Simulation summary

one Sr adatom on free-standing 1L 1H-MoS₂ with one substitutional Nb (Nb_Mo), at the transition state for passing through by r2SCAN+rVV10 → d_min(Sr–Nb) 2.92 angstrom, distortion energy of the sheet 8.16 eV